Simulation summary

At the r²SCAN+D3(BJ)-ATM level, the V(As)[0] defect (site 2 of 5) in trigonal In6PAs5 [P3m1, No. 156] (36-atom supercell) shows a largest on-site spin moment of 0.063 Bohr magnetons.

According to r2SCAN, the V(C)[0] defect in cubic InC (indium carbide) [Fm-3m, No. 225] (32-atom supercell) has a mean outward NN displacement Δr around the defect of 0.090 Å and a maximum atomic displacement in the host lattice of 0.090 Å.

At the PET-OMat-S (machine-learned potential) level, the Cd(Au) defect in rhombohedral intermetallic LuAu3Al7 [R-3c, No. 167] (substituted fraction x = 1/12) shows a substitution energy of 2.14 eV.

According to r2SCAN, orthorhombic intermetallic Pt2NiCuAl4 [Amm2, No. 38] has a calculated VBM–CBM gap of 0.00 eV.

At the PBEsol level, tetragonal Mg4ZnO5 (magnesium zinc oxide) [I4/mmm, No. 139] shows a unit cell dimension a of 2.988 Å, a lattice constant c of 21.11 Å, a calculated density of 4.276 g cm⁻³, an average nearest-neighbor distance of 2.101 Å and a shortest interatomic distance d_min of 2.095 Å.

At the HSE06@PBE level, orthorhombic InGaAlAs3 (indium gallium aluminum arsenide) [Imm2, No. 44] shows a calculated Eg^dir of 0.930 eV.

According to LDA, a neutral Al-on-Sc antisite in ScIn2AlO6 [R3] (40-atom cell) has a calculated widest gap in the density of states around EF of 2.398 eV and a calculated gap between the highest occupied and lowest unoccupied levels of 2.398 eV.

According to MACE-MPA-0 (machine-learned potential), the (010) surface plane of orthorhombic intermetallic NiCu5 [Cmmm, No. 65] (21.2 Å thick film) has a surface energy per unit area of 1.41 J m⁻².

At the HSEsol level, monoclinic Sc4SeTe5 [Cm, No. 8] shows a calculated VBM–CBM gap of 0.98 eV.

At the PBE level, the (10-10) surface plane of rhombohedral ZrTaC2 (zirconium tantalum carbide) [R-3m, No. 166] (4.6 Å thick film) shows a workfunction of 4.18 eV.

At the PBE level, the (110) surface of Na2HF [P4/mmm] (9.4 Å film) shows a calculated Eg^dir of 3.949 eV.

According to PBE, infinite-layer CaCuO2 has a density of states N(E) averaged over approximately EF ± 0.4 eV of 0.183 states/eV per atom.

According to HSEsol, hexagonal MoSeTe [P63mc, No. 186] has a calculated Eg^dir of 1.825 eV.

At the PBEsol level, the P(O) defect (next to 1 W) in tetragonal MoWO6 (molybdenum tungsten oxide) [P4mm, No. 99] (biaxial ε∥ = +1.5% on (001), 4.17% P) (remark: doubtful: the moment doesn't fit the electron count, so bands are partly filled on this k-mesh) shows a net spin magnetic moment per cell of 2.097 Bohr magnetons and a largest on-site spin moment of 0.750 Bohr magnetons.

At the PBEsol level, the (001) surface plane of orthorhombic Ta2NbC3 (tantalum niobium carbide) [Immm, No. 71] (14.1 Å thick film) shows an average nearest-neighbor distance of 2.175 Å, a slab thickness between the outermost nuclei of 12.62 Å and a shortest interatomic distance d_min of 2.080 Å.

According to LDA+U, a nanosheet of tetragonal CuSnO2 (copper tin oxide) [P4mm, No. 99] (3-layer-thick film) (remark: doubtful) has a workfunction of 5.49 eV.

According to RPBE, the (010) surface plane of orthorhombic CoCuGaAs (cobalt copper gallium arsenide) [Pmn21, No. 31] (17.3 Å thick film) has a workfunction of 4.32 eV.

According to PBEsol, orthorhombic intermetallic Ta2CuAl [Pmmm, No. 47] has a unit cell dimension a of 2.814 Å, a b lattice parameter of 3.977 Å and a lattice constant c of 5.532 Å.

According to r2SCAN, cubic rubidium silicofluoride (Rb2SiF6) [Fm-3m, No. 225] has a calculated widest gap in the density of states around EF of 8.322 eV and a calculated gap between the highest occupied and lowest unoccupied levels of 8.322 eV.

At the PBEsol+SOC level, the (0001) surface plane of rhombohedral elemental bismuth [R-3m, No. 166] (15.5 Å thick film) shows a workfunction of 3.97 eV. Experiment gives Bi (α-As type, R-3m) a work function of 4.3 eV.

According to BLYP, a neutral P vacancy in ZrP [Fm-3m] (32-atom cell) has a density of states N(E) averaged over approximately EF ± 0.4 eV of 0.505 states/eV per atom.

According to revPBE, the (100) surface plane of orthorhombic dinickel silicide (Ni2Si) [Pnma, No. 62] (9.8 Å thick film) has a workfunction of 4.35 eV. When Ni2Si (Pnma) is measured, the work function is 4.79 eV (polycrystal).

According to LDA, the (11-20) surface plane of trigonal Al2AsP [P3m1, No. 156] (5.9 Å thick film) has an average nearest-neighbor distance of 2.359 Å, a slab thickness between the outermost nuclei of 4.433 Å and a shortest interatomic distance d_min of 2.296 Å.

At the BLYP level, the (010) surface plane of monoclinic TiPdSi2 (titanium palladium silicide) [P21/m, No. 11] (3.5 Å thick film) shows a workfunction of 4.01 eV.

At the r²SCAN+D3(BJ) level, the Cl(S) defect (site 2 of 3) in trigonal TaWS3Se [P3m1, No. 156] (substituted fraction x = 1/12) shows a density of states N(E) averaged over approximately EF ± 0.4 eV of 0.342 states/eV per atom.

According to r2SCAN, the (010) surface plane of orthorhombic TiPtSiGe [Pmc21, No. 26] (19.6 Å thick film) has a workfunction of 4.83 eV.

According to HSE06@PBE, the (11-20) surface plane of trigonal InGaAlN3 (indium gallium aluminum nitride) [P3m1, No. 156] (4.9 Å thick film) has an electron affinity of 4.29 eV.

According to PBEsol, a sheet of MoW3S8 [R3m] (1 layer) has a me* of 0.35 m_e.

At the SevenNet-0 (machine-learned potential) level, cubic NaAg3Li4S4 (sodium silver lithium sulfide) [P-43m, No. 215] shows a vt (polycrystal) of 1.891 km/s and a Debye temperature from elastic constants of 238.6 K.

According to PBE, the V(N)[0] defect in rhombohedral GdInN2 (gadolinium indium nitride) [R-3m, No. 166] (28-atom supercell, referenced to the pure elements) has a defect formation energy of 2.30 eV.

At the PBE+D3(BJ) level, the (010) surface of Ga3AlAs4 [Cm] (4.1 Å film) (remark: doubtful: it includes the strain energy of another functional's geometry) shows a surface energy per unit area of 0.72 J m⁻².

According to PBE, SiO2 [Fd-3m] has a unit cell dimension a of 7.461 Å, a calculated density of 1.921 g cm⁻³, an average nearest-neighbor distance of 1.615 Å and an average bond length from Si to its 4 closest atoms of 1.615 Å. As measured, it has a = 7.14 Å (β-cristobalite, cubic high-temperature form) and a density of 2.22 g/cm³ (high-temperature cristobalite (cubic), high-temperature form).